First-principles data

alpha-lithium metaaluminate, uniaxial [0001] strain of -1.5%, laterally clamped by r²SCAN → wavenumber of the lowest-lying optical phonon at the Brillouin zone centre (negative if imaginary) 276.9 cm-1, average high-frequency dielectric constant 2.916
SrPbTi2O6 [P4/mmm], +2.4% biaxial strain in the (001) plane, other dimensions held by RPBE → computed lowest direct bandgap 1.872 eV
Ga2InN6Sc3 [P3m1], (0001) in-plane biaxial strain of -2.4% by r²SCAN → static relative permittivity 36.6
F4FeNi [Cmmm] by revPBE → magnetic moment per atom 0.40 μ_B/atom